compound  symmetry  case  functional  remark  result
monoclinic In<sub>3</sub>PAsSb  Cm  -  SevenNet-0 (machine-learned potential)  -  lowest q = 0 optical phonon frequency ν<sub>opt</sub> (minus sign if imaginary) 47.56 cm-1
cubic BST50  Fm-3m  -  GGA-PBEsol  doubtful  reciprocal of the direction-averaged inverse hole effective mass 1.126 m₀
monoclinic Pb<sub>3</sub>Sn<sub>2</sub>Si<sub>3</sub>  Pm  (001)-plane biaxial strain: -0.8%  GGA-PBE  doubtful  E(ε) − E(0) 0.517 meV/atom
PrNi2Si3  P6/mmm  -  PET-OMat-S (machine-learned potential)  -  shear modulus (VRH average) 59.80 GPa; aggregate Young's modulus Y (VRH) 154.6 GPa; elastic stiffness coefficient c<sub>11</sub> 196.2 GPa; elastic stiffness coefficient c<sub>12</sub> 104.3 GPa; elastic stiffness coefficient c<sub>13</sub> 62.35 GPa; elastic stiffness coefficient c<sub>33</sub> 269.9 GPa